Ir2RhCo9 intermetallic in P-62m, hexagonal; DFT-r2SCAN (remark: doubtful: it includes the strain energy of another functional's geometry); energy of mixing ΔE_mix (reference states: IrCo3 and RhCo3, both in space group P-6m2): -4.780 meV/atom